Computed values

At the HSE06 level, Ba3In2O6 (I4/mmm) (-2.4% (001) biaxial strain) shows an Im(ñ) at 589 nm of 0.000, an optical constant n at 193 nm of 2.280 and an Im(ñ) at 193 nm of 0.353. At the HSE06+D3(BJ) level, CuF3 (C2/m) (+1.5% shear strain between [010] and [001]) shows an Im(ñ) at 589 nm of 0.000. At the CAM-B3LYP level, Lu2S3 (Pnma) (remark: doubtful) shows an Im(ñ) at 589 nm of 0.000. According to rev-vdW-DF2, Ti2SnMoS8 (Pmm2) (keeping the Ti2VMoS8 lattice) (remark: doubtful) has an Im(ñ) at 589 nm of 1.559. At the B1WC level, PbGe2Si5 (Pmm2) (at p = 2 GPa) (remark: doubtful) shows an Im(ñ) at 589 nm of 0.259. At the PBEsol level, Mn4GaC2As (P-6m2) (remark: doubtful: two programs disagree under PBEsol) shows an Im(ñ) at 589 nm of 2.957. According to r2SCAN, AgSn (Cmmm) (remark: doubtful) has an Im(ñ) at 589 nm of 4.540. At the PBE0 level, InGa3PSb3 (Amm2) (-3% biaxial strain in the (100) plane) (remark: doubtful) shows an Im(ñ) at 589 nm of 0.154. According to M08-HX, In4Al2Sb3As3 (P-4m2) (+1.2% (001) biaxial strain) (remark: doubtful) has an Im(ñ) at 589 nm of 0.000. At the B3PW91 level, Ag2HgSnS2Se2 (Amm2) (remark: doubtful) shows an Im(ñ) at 589 nm of 0.428. According to HSE06, InSn2TaO6 (Fm-3m) (remark: doubtful) has an Im(ñ) at 589 nm of 0.000. At the PBEsol level, ordered PbS0.25Se0.5Te0.25 (Cccm) (remark: doubtful) shows an Im(ñ) at 589 nm of 3.845.